Computed values

Mn2NiGe (I4/mmm) | DFT (r2SCAN) (remark: the magnetic order is undecided) | largest atomic moment 3.61 μB | magnetisation 1.69 T | size of the spin polarisation at Fermi level 11 %
Ca4Ti3VN8 (P4mm, no. 99), double counting: fixed, bands: r2scan, kelvin: 600 | r2SCAN+DMFT at 600 K with a fixed double counting | magnetic ions' share of the states at the poorer edge of the gap by DMFT, taken as 0 if there is no gap or a wide band sets it 0.00 %
HfWO4 (P-1, no. 2) | r2SCAN+U | volume 13.5 Å³ per atom
Ba3NbBi3O (Pnma) | r2SCANh | computed band gap 1.25 eV
Sr2Ni2O5 (Pbam, no. 55) | r2SCAN+U | formation energy -1.93 eV per atom
(001)-oriented NaIn3 surface (Pnma, no. 62) | DFT (r2SCAN) | work function 3.45 eV
CrWN2 (P-3m1) | hybrid DFT (HSE06) | computed band gap 0.00 eV
U2TiC2 (Cmcm, no. 63) | DFT (r2SCAN) | density 13.33 g/cm³ | energy above competing phases 119 meV/atom | cohesive energy 6.59 eV/atom | states at Fermi level 0.85 per eV per atom
NaSr3Nb6W3Te3O36 (P1, no. 1) | DFT (r2SCAN) | formation energy -2.39 eV per atom
ScAsS (Pnma) | DFT (r2SCAN) | volume 18.2 Å³ per atom
Ba2Fe3O7 (I-4, no. 82) | hybrid DFT (HSE06) | computed least direct gap 3.57 eV
Ag2HfTiO5 (Cmm2, no. 35) | DFT (r2SCAN) | volume 13.8 Å³ per atom